Simulation summary

Within RPBE, Cu/Cu(111), single adatom at a B-type step with alternating Cu and Zn edge atoms (remark: the same calculation in r2SCAN+rVV10 missed its lab check on barriers; the added element's arrangement is assumed) is found to have a hopping barrier on the upper terrace of 0.051 eV, a hopping barrier along the step's foot of 0.319 eV, a barrier for descending the step by a hop, from its upper edge of 0.438 eV, a Ehrlich-Schwoebel barrier by a hop (descent saddle less terrace saddle) of 0.362 eV, a barrier for descending the step by exchange, from its upper edge of 0.130 eV and a Ehrlich-Schwoebel barrier by exchange (descent saddle less terrace saddle) of 0.055 eV.